First-principles data

At the HSE level, ordered Ca3Sn0.75Si0.25O (space group P4/mmm, no. 123) (remark: doubtful: it includes the strain energy of another functional's geometry) shows a mixing energy relative to Ca3SiO and Ca3SnO in the Pnma structure of 5.588 meV per atom.
At the r²SCAN level, ordered Ca3Sn0.25Si0.75O (space group Pm, no. 6) (remark: doubtful: the cell and its end members may not have kept one structure) shows a mixing energy relative to Ca3SiO and Ca3SnO in the Pnma structure of 4.762 meV per atom.